Compound  Symmetry  Theory  Result
orthorhombic CaZn₂AlSi  Imm2, orthorhombic  r²SCAN  unit-cell parameter a 4.039 Å; unit cell dimension b 4.137 Å; c 10.91 Å; calculated density 4.114 g/cc; mean nearest-neighbour distance 2.603 Å; shortest nearest-neighbor distance 2.406 Å
Au10Zn2Bi  P-1  v2-sregTM  density of states N(E) averaged over approximately EF ± 0.4 eV 0.338 states/eV per atom